r2SCAN run on orthorhombic Pb2SO in #51 finished: mean atomic volume = 22 Å^3/atom
vdW-DF2 run on triclinic C26H16 in #2, pressure: 2 GPa (remark: without LO-TO splitting) finished: highest Γ-point phonon frequency = 3144 cm-1
LDA run on C7H3F2N in P21/m, at 1 GPa (remark: doubtful) finished: hole conductivity effective mass (directional harmonic mean) = 2.729 m₀
HSE06 run on orthorhombic HgZn3Se3Te in #44 finished: mean atomic volume = 26 Å^3/atom
r2SCAN run on moganite (silica), under uniaxial strain of +1.5% in the [100] direction finished: computed Eg = 6.5 eV [observed: unstrained SiO2 (phase not stated): band gap = 9.0 eV (indirect)]
PBEsol run on tetragonal LuMn2Sn2 in #139 (remark: not the ground state) finished: electronic density of states near the Fermi level (within about 0.2 eV) = 1.019 states/eV per atom, max. atomic spin moment ms = 3.007 μ_B
rev-vdW-DF2 run on TiNbAl6 in Cmme, at 8 GPa (remark: doubtful) finished: index of refraction at 589 nm = 4.436
PET-OMat-S (machine-learned potential) run on Co5Ni2Si2Ge2 in P3m1 finished: mean atomic volume = 12 Å^3/atom